Calculated properties

crystal & symmetry & theory & reflectance (450 nm) [%] & reflectance (550 nm) [%] & reflectance (633 nm) [%] & reflectance (650 nm) [%] \\
\hline
BaCaGa & P4/nmm, #129 & r²SCAN & 48 & 46 & 51 & 50 \\
CaRh₂Ga₂ & P4/mbm, #127 & r²SCAN & 41 & 53 & 51 & 51 \\